DFT results

* Mn$_2$Hf$_3$S$_8$ (#12): r²SCAN average QTAIM atomic volume of Mn 12.5 Å^3, average QTAIM atomic volume of Hf 12.2 Å^3, average QTAIM atomic volume of S 27.2 Å^3
* Cm$_2$PoO$_2$ (#139): r²SCAN mean Bader volume per curium atom 19.1 Å^3, average QTAIM atomic volume of Po 42.0 Å^3, average QTAIM atomic volume of O 12.8 Å^3
* C$_{14}$H$_{12}$F$_{12}$I$_2$N$_2$ (#2): r²SCAN+rVV10 average QTAIM atomic volume of C 6.9 Å^3, average QTAIM atomic volume of H 6.7 Å^3, average QTAIM atomic volume of N 22.2 Å^3, average QTAIM atomic volume of I 42.9 Å^3, average QTAIM atomic volume of F 14.2 Å^3
* PdSn$_3$ (#63): r²SCAN average QTAIM atomic volume of Pd 20.4 Å^3, average QTAIM atomic volume of Sn 24.3 Å^3